Computed values

## amorphous phase of InGaZnO4 (3 K/ps quench), O atom (bonded to 1 Ga and 2 Zn; 3.02 Å from the defect) at an O vacancy holding one H (charge +1; as H on metal; the missing O was bonded to 3 Ga; nearest metals Ga at 1.6 Å, Ga at 2.1 Å, Ga at 2.7 Å, Ga at 2.8 Å and In at 3.3 Å)
HSE06 on r2SCAN geometries results
remark: such values missed their lab check; a learned potential made the glass; includes a lasting rearrangement of the glass
electric quadrupole coupling constant C_Q of the O-17 nucleus: 3.31 MHz